{"formula": "low-density a-InGaZnO₄ model with ρ = 5.24 g·cm⁻³", "case": "metal with the most spin at interstitial H (charge 0; with a neutral H atom or a hole on O)", "xc": "LAK on r²SCAN geometries", "remark": "a learned potential made the glass; the isotropic part lacks core polarization; such forms are almost never the stable ones; some sites ionize in HSE06", "isotropic ⁶⁷Zn hyperfine coupling (mean over 6 sites where that is Zn) [MHz]": -50.0, "isotropic ⁶⁷Zn hyperfine coupling (lowest of 6 sites where that is Zn) [MHz]": -93.0, "isotropic ⁶⁷Zn hyperfine coupling (highest of 6 sites where that is Zn) [MHz]": -8.0, "scatter (1σ) of the isotropic ⁶⁷Zn hyperfine coupling (over 6 sites where that is Zn) [MHz]": 33}
{"formula": "amorphous In-Zn oxide (In:Zn = 1:3)", "case": "Zn atom (neighbours O at 1.97, 2.02, 2.03 and 2.03 Å; nearest metal Zn at 2.69 Å; 5.11 Å from the defect) at an O vacancy (charge +1; the missing O was bonded to 1 In and 3 Zn; nearest metals Zn at 1.9 Å, Zn at 2.0 Å, Zn at 2.1 Å, In at 2.2 Å and Zn at 3.1 Å)", "xc": "HSE06 on r²SCAN geometries", "remark": "not checked against measurements; a learned potential made the glass; it may ionize in a larger cell; the isotropic part lacks core polarization; this form is never the stable one in HSE06", "isotropic part of the ⁶⁷Zn hyperfine interaction [MHz]": 9.7, "smallest-magnitude ⁶⁷Zn A-tensor principal component [MHz]": 9.3, "⁶⁷Zn hyperfine tensor eigenvalue of second-largest magnitude [MHz]": 9.4, "⁶⁷Zn HFC tensor principal value of greatest magnitude [MHz]": 10.5}
{"formula": "amorphous In-Ga-Zn-O (In:Ga:Zn = 1:3:6)", "case": "Zn atom (neighbours O at 1.89 and 1.90 Å; H at 1.73 Å; nearest metal Zn at 2.83 Å; 1.73 Å from the defect) with the most spin in its sphere at an O vacancy holding one H (charge 0; as H on metal; the missing O was bonded to 1 Ga and 3 Zn; nearest metals Zn at 1.8 Å, Ga at 1.9 Å, Zn at 2.2 Å, Zn at 2.7 Å and Zn at 3.5 Å)", "xc": "LAK on r²SCAN geometries", "remark": "not checked against measurements; a learned potential made the glass; it may ionize in a larger cell; the isotropic part lacks core polarization; this form is never the stable one in HSE06", "isotropic part of the ⁶⁷Zn hyperfine interaction [MHz]": 269, "smallest-magnitude ⁶⁷Zn A-tensor principal component [MHz]": 256, "⁶⁷Zn hyperfine tensor eigenvalue of second-largest magnitude [MHz]": 258, "⁶⁷Zn HFC tensor principal value of greatest magnitude [MHz]": 291}
{"formula": "amorphous In-Ga-Zn-O (In:Ga:Zn = 2:1:3)", "case": "Zn atom (neighbours O at 1.90, 1.92 and 1.94 Å; nearest metal In at 2.64 Å; 3.81 Å from the defect) at an O vacancy (charge +1; the missing O was bonded to 3 In and 1 Zn; nearest metals In at 2.3 Å, In at 2.4 Å, Zn at 2.5 Å, In at 2.8 Å and Ga at 3.0 Å)", "xc": "LAK on r²SCAN geometries", "remark": "not checked against measurements; a learned potential made the glass; the isotropic part lacks core polarization; this form is never the stable one in HSE06", "isotropic part of the ⁶⁷Zn hyperfine interaction [MHz]": 16.9, "smallest-magnitude ⁶⁷Zn A-tensor principal component [MHz]": 2.8, "⁶⁷Zn hyperfine tensor eigenvalue of second-largest magnitude [MHz]": 9.7, "⁶⁷Zn HFC tensor principal value of greatest magnitude [MHz]": 38.2}
{"formula": "amorphous In-Ga-Zn-O (In:Ga:Zn = 1:3:2)", "case": "Zn atom (neighbours O at 1.89, 1.97 and 2.01 Å; nearest metal In at 2.77 Å; 4.78 Å from the defect) with the most spin in its sphere at an O vacancy holding one H (charge 0; as H on metal; the missing O was bonded to 1 In, 1 Ga and 2 Zn; nearest metals Ga at 1.6 Å, Zn at 1.9 Å, In at 2.6 Å, Zn at 2.6 Å and Zn at 3.6 Å)", "xc": "HSE06 on r²SCAN geometries", "remark": "not checked against measurements; a learned potential made the glass; it may ionize in a larger cell; the isotropic part lacks core polarization; this form is never the stable one in HSE06", "isotropic part of the ⁶⁷Zn hyperfine interaction [MHz]": 380, "smallest-magnitude ⁶⁷Zn A-tensor principal component [MHz]": 368, "⁶⁷Zn hyperfine tensor eigenvalue of second-largest magnitude [MHz]": 370, "⁶⁷Zn HFC tensor principal value of greatest magnitude [MHz]": 403}
{"formula": "amorphous In-Zn oxide (In:Zn = 1:5)", "case": "Zn atom (neighbours O at 1.91, 1.96, 2.01 and 2.02 Å; nearest metal In at 2.86 Å; 4.79 Å from the defect) at an O vacancy (charge +1; the missing O was bonded to 4 Zn; nearest metals Zn at 1.8 Å, Zn at 2.1 Å, Zn at 2.3 Å, Zn at 2.6 Å and Zn at 3.6 Å)", "xc": "DFT (r2SCAN)", "remark": "not checked against measurements; a learned potential made the glass; it may ionize in a larger cell; the isotropic part lacks core polarization; this form is never the stable one in HSE06", "isotropic part of the ⁶⁷Zn hyperfine interaction [MHz]": 15.9, "smallest-magnitude ⁶⁷Zn A-tensor principal component [MHz]": 14.9, "⁶⁷Zn hyperfine tensor eigenvalue of second-largest magnitude [MHz]": 15.3, "⁶⁷Zn HFC tensor principal value of greatest magnitude [MHz]": 17.7}
{"formula": "amorphous In-Ga-Zn oxide (In:Ga:Zn = 2:1:2)", "case": "Zn atom (neighbours O at 1.85, 1.91 and 2.10 Å; nearest metal Zn at 2.73 Å; 1.89 Å from the defect) at an O vacancy (charge +1; the missing O was bonded to 1 In and 3 Zn; nearest metals Zn at 1.6 Å, Zn at 1.9 Å, In at 2.5 Å, Zn at 3.2 Å and Zn at 3.5 Å)", "xc": "DFT (r2SCAN)", "remark": "not checked against measurements; a learned potential made the glass; the isotropic part lacks core polarization; this form is never the stable one in HSE06", "isotropic part of the ⁶⁷Zn hyperfine interaction [MHz]": 150, "smallest-magnitude ⁶⁷Zn A-tensor principal component [MHz]": 140, "⁶⁷Zn hyperfine tensor eigenvalue of second-largest magnitude [MHz]": 145, "⁶⁷Zn HFC tensor principal value of greatest magnitude [MHz]": 167}
{"formula": "gallium zinc oxide (amorphous, 1 Ga per 1 Zn)", "case": "Zn atom (neighbours O at 1.85 and 2.04 Å; nearest metal Ga at 2.76 Å; 2.39 Å from the defect) with the most spin in its sphere at an O vacancy holding one H (charge 0; as H on metal; the missing O was bonded to 2 Ga and 1 Zn; nearest metals Ga at 1.8 Å, Ga at 2.0 Å, Zn at 2.4 Å, Ga at 3.6 Å and Ga at 3.7 Å)", "xc": "DFT (r2SCAN)", "remark": "not checked against measurements; a learned potential made the glass; the isotropic part lacks core polarization; this form is never the stable one in HSE06", "isotropic part of the ⁶⁷Zn hyperfine interaction [MHz]": 685, "smallest-magnitude ⁶⁷Zn A-tensor principal component [MHz]": 673, "⁶⁷Zn hyperfine tensor eigenvalue of second-largest magnitude [MHz]": 675, "⁶⁷Zn HFC tensor principal value of greatest magnitude [MHz]": 707}
{"formula": "gallium zinc oxide (amorphous, 1 Ga per 2 Zn)", "case": "Zn atom (neighbours O at 1.90, 1.92 and 1.93 Å; nearest metal Zn at 2.94 Å; 2.36 Å from the defect) at an O vacancy (charge +1; the missing O was bonded to 4 Zn; nearest metals Zn at 1.8 Å, Zn at 2.4 Å, Zn at 2.5 Å, Zn at 2.5 Å and Ga at 3.2 Å)", "xc": "LAK on r²SCAN geometries", "remark": "not checked against measurements; a learned potential made the glass; the isotropic part lacks core polarization; this form is never the stable one in HSE06", "isotropic part of the ⁶⁷Zn hyperfine interaction [MHz]": 19.8, "smallest-magnitude ⁶⁷Zn A-tensor principal component [MHz]": 13.0, "⁶⁷Zn hyperfine tensor eigenvalue of second-largest magnitude [MHz]": 15.9, "⁶⁷Zn HFC tensor principal value of greatest magnitude [MHz]": 30.4}
{"formula": "amorphous In-Ga-Zn-O (In:Ga:Zn = 1:1:2)", "case": "Zn atom (neighbours O at 1.84, 1.85 and 2.01 Å; nearest metal In at 2.95 Å; 2.48 Å from the defect) at an O vacancy (charge +1; the missing O was bonded to 1 In, 1 Ga and 2 Zn; nearest metals In at 1.6 Å, Zn at 2.3 Å, Zn at 2.5 Å, Ga at 2.7 Å and Zn at 3.5 Å)", "xc": "LAK on r²SCAN geometries", "remark": "not checked against measurements; a learned potential made the glass; the isotropic part lacks core polarization; this form is never the stable one in HSE06", "isotropic part of the ⁶⁷Zn hyperfine interaction [MHz]": -29.9, "smallest-magnitude ⁶⁷Zn A-tensor principal component [MHz]": -22.0, "⁶⁷Zn hyperfine tensor eigenvalue of second-largest magnitude [MHz]": -29.7, "⁶⁷Zn HFC tensor principal value of greatest magnitude [MHz]": -38.0}
{"formula": "gallium zinc oxide (amorphous, 1 Ga per 5 Zn)", "case": "Zn atom (neighbours O at 1.89, 2.00, 2.01 and 2.05 Å; nearest metal Zn at 2.82 Å; 2.89 Å from the defect) at interstitial H (charge 0; as H on metal; nearest metals Zn at 1.8 Å, Zn at 1.8 Å, Zn at 2.7 Å, Zn at 2.9 Å and Zn at 2.9 Å)", "xc": "DFT (r2SCAN)", "remark": "a learned potential made the glass; the isotropic part lacks core polarization; this form is never the stable one in HSE06", "isotropic part of the ⁶⁷Zn hyperfine interaction [MHz]": -5.1, "smallest-magnitude ⁶⁷Zn A-tensor principal component [MHz]": -4.6, "⁶⁷Zn hyperfine tensor eigenvalue of second-largest magnitude [MHz]": -5.2, "⁶⁷Zn HFC tensor principal value of greatest magnitude [MHz]": -5.4}
{"formula": "gallium zinc oxide (amorphous, 2 Ga per 1 Zn)", "case": "Zn atom (neighbours O at 1.92, 1.95 and 2.01 Å; nearest metal Ga at 2.85 Å; 1.58 Å from the defect) at an O vacancy (charge +1; the missing O was bonded to 2 Ga and 1 Zn; nearest metals Zn at 1.6 Å, Ga at 1.7 Å, Ga at 3.1 Å, Ga at 3.3 Å and Ga at 3.3 Å)", "xc": "DFT (r2SCAN)", "remark": "not checked against measurements; a learned potential made the glass; the isotropic part lacks core polarization; this form is never the stable one in HSE06", "isotropic part of the ⁶⁷Zn hyperfine interaction [MHz]": 306, "smallest-magnitude ⁶⁷Zn A-tensor principal component [MHz]": 294, "⁶⁷Zn hyperfine tensor eigenvalue of second-largest magnitude [MHz]": 296, "⁶⁷Zn HFC tensor principal value of greatest magnitude [MHz]": 328}